- a-Al₂O₃/(2̄01) β-Ga₂O₃ heterostructure, Al atom (bonded to 4 O at 1.75 to 1.87 Å; 2.4 Å from the defect's centre; 0.1 Å into the amorphous Al2O3 from the interface) at an O vacancy with added H (charge +3; 1.6 Å into the amorphous Al2O3 from the interface) in a stack: r2SCAN ΔSCF on HSE06 geometries (remark: atoms' shifts narrowly missed their lab check; one small model of the interface; the glass has partly ordered; includes a wider rearrangement of the stack; atoms move off their sites; the passivant doesn't stay bonded at the defect; the frozen core made Al's shifts 12% off in test molecules) core-level Al 2p binding-energy shift (relative to the same atom without the defect) 0.83 eV